melt-quenched amorphous Ge36Sb16Te31Se17; r²SCAN+rVV10 (remark: a learned potential made the glass; this method failed its lab check; its conductivities tend to be low); Allen–Feldman thermal conductivity κAF at 300 K: 0.168 W/(m K); thermal diffusivity at 300 K: 0.127 mm²/s
melt-quenched amorphous 48.1Al2O3–37PbO–14.8SiO2 (mol%); r²SCAN+rVV10 (remark: a learned potential made the glass; this method failed its lab check; its conductivities tend to be low); Allen–Feldman thermal conductivity κAF at 300 K: 0.773 W/(m K); thermal diffusivity at 300 K: 0.376 mm²/s
amorphous Zr77Ti23 oxide; r²SCAN+rVV10 (remark: a learned potential made the glass; this method failed its lab check; its conductivities tend to be low); Allen–Feldman thermal conductivity κAF at 300 K: 1.10 W/(m K); thermal diffusivity at 300 K: 0.421 mm²/s
melt-quenched amorphous As16Ga10Te74; r²SCAN+rVV10 (remark: a learned potential made the glass; this method failed its lab check; its conductivities tend to be low); Allen–Feldman thermal conductivity κAF at 300 K: 0.131 W/(m K); thermal diffusivity at 300 K: 0.111 mm²/s
melt-quenched amorphous As50Te50; r²SCAN+rVV10 (remark: a learned potential made the glass; this method failed its lab check; its conductivities tend to be low); Allen–Feldman thermal conductivity κAF at 300 K: 0.135 W/(m K); thermal diffusivity at 300 K: 0.106 mm²/s
melt-quenched amorphous Si0.5Hf0.27Al0.23O0.754N0.754; r²SCAN+rVV10 (remark: a learned potential made the glass; this method failed its lab check; its conductivities tend to be low); Allen–Feldman thermal conductivity κAF at 300 K: 0.814 W/(m K); thermal diffusivity at 300 K: 0.375 mm²/s
melt-quenched amorphous 93HfO2–7Lu2O3 (mol%); r²SCAN+rVV10 (remark: a learned potential made the glass; this method failed its lab check; its conductivities tend to be low); Allen–Feldman thermal conductivity κAF at 300 K: 0.846 W/(m K); thermal diffusivity at 300 K: 0.332 mm²/s
melt-quenched amorphous 40.8La2O3–59.2SiO2 (mol%); r²SCAN+rVV10 (remark: a learned potential made the glass; this method failed its lab check; its conductivities tend to be low); Allen–Feldman thermal conductivity κAF at 300 K: 0.625 W/(m K); thermal diffusivity at 300 K: 0.305 mm²/s
melt-quenched amorphous Al0.7Hf0.13Si0.09La0.08O1.447N0.109; r²SCAN+rVV10 (remark: a learned potential made the glass; this method failed its lab check; its conductivities tend to be low); Allen–Feldman thermal conductivity κAF at 300 K: 1.02 W/(m K); thermal diffusivity at 300 K: 0.435 mm²/s
melt-quenched amorphous 71.8TiO2–16Ta2O5–12.2Bi2O3 (mol%); r²SCAN+rVV10 (remark: a learned potential made the glass; this method failed its lab check; its conductivities tend to be low); Allen–Feldman thermal conductivity κAF at 300 K: 0.814 W/(m K); thermal diffusivity at 300 K: 0.342 mm²/s
amorphous Sb42As11Se47; r²SCAN+rVV10 (remark: a learned potential made the glass; this method failed its lab check; its conductivities tend to be low); Allen–Feldman thermal conductivity κAF at 300 K: 0.173 W/(m K); thermal diffusivity at 300 K: 0.130 mm²/s
amorphous As22Ge15Te63; r²SCAN+rVV10 (remark: a learned potential made the glass; this method failed its lab check; its conductivities tend to be low); Allen–Feldman thermal conductivity κAF at 300 K: 0.129 W/(m K); thermal diffusivity at 300 K: 0.107 mm²/s
melt-quenched amorphous Ge15S50Se35; r²SCAN+rVV10 (remark: a learned potential made the glass; this method failed its lab check; its conductivities tend to be low); Allen–Feldman thermal conductivity κAF at 300 K: 0.132 W/(m K); thermal diffusivity at 300 K: 0.103 mm²/s
amorphous Zn36Sn30Ga29In5 oxide; r²SCAN+rVV10 (remark: a learned potential made the glass; this method failed its lab check; its conductivities tend to be low); Allen–Feldman thermal conductivity κAF at 300 K: 0.817 W/(m K); thermal diffusivity at 300 K: 0.313 mm²/s
amorphous Zr53La47 oxide; r²SCAN+rVV10 (remark: a learned potential made the glass; this method failed its lab check; its conductivities tend to be low); Allen–Feldman thermal conductivity κAF at 300 K: 0.798 W/(m K); thermal diffusivity at 300 K: 0.354 mm²/s
melt-quenched amorphous 83SiO2–17CaO (mol%); r²SCAN+rVV10 (remark: a learned potential made the glass; this method failed its lab check; its conductivities tend to be low); Allen–Feldman thermal conductivity κAF at 300 K: 0.873 W/(m K); thermal diffusivity at 300 K: 0.495 mm²/s
amorphous Si52H48 at 2.115 g/cm³; r²SCAN+rVV10 (remark: a learned potential made the glass; this method failed its lab check; its conductivities tend to be low); Allen–Feldman thermal conductivity κAF at 300 K: 0.583 W/(m K); thermal diffusivity at 300 K: 0.293 mm²/s
melt-quenched amorphous Hf0.46Al0.44La0.05Si0.05O1.627N0.086; r²SCAN+rVV10 (remark: a learned potential made the glass; this method failed its lab check; its conductivities tend to be low); Allen–Feldman thermal conductivity κAF at 300 K: 0.848 W/(m K); thermal diffusivity at 300 K: 0.346 mm²/s
melt-quenched amorphous In14Ge11Te75; r²SCAN+rVV10 (remark: a learned potential made the glass; this method failed its lab check; its conductivities tend to be low); Allen–Feldman thermal conductivity κAF at 300 K: 0.129 W/(m K); thermal diffusivity at 300 K: 0.112 mm²/s
amorphous La58Ba42 oxide; r²SCAN+rVV10 (remark: a learned potential made the glass; this method failed its lab check; its conductivities tend to be low); Allen–Feldman thermal conductivity κAF at 300 K: 0.607 W/(m K); thermal diffusivity at 300 K: 0.332 mm²/s
amorphous Al0.77Hf0.17Sr0.06O1.4N0.11; r²SCAN+rVV10 (remark: a learned potential made the glass; this method failed its lab check; its conductivities tend to be low); Allen–Feldman thermal conductivity κAF at 300 K: 1.03 W/(m K); thermal diffusivity at 300 K: 0.432 mm²/s
amorphous Ge19Te47Se34; r²SCAN+rVV10 (remark: a learned potential made the glass; this method failed its lab check; its conductivities tend to be low); Allen–Feldman thermal conductivity κAF at 300 K: 0.131 W/(m K); thermal diffusivity at 300 K: 0.109 mm²/s
melt-quenched amorphous 20.1La2O3–35.1GeO2–35.1TiO2–9.7Ta2O5 (mol%); r²SCAN+rVV10 (remark: a learned potential made the glass; this method failed its lab check; its conductivities tend to be low); Allen–Feldman thermal conductivity κAF at 300 K: 0.710 W/(m K); thermal diffusivity at 300 K: 0.309 mm²/s
amorphous Si52La25Mg23 oxide; r²SCAN+rVV10 (remark: a learned potential made the glass; this method failed its lab check; its conductivities tend to be low); Allen–Feldman thermal conductivity κAF at 300 K: 0.734 W/(m K); thermal diffusivity at 300 K: 0.355 mm²/s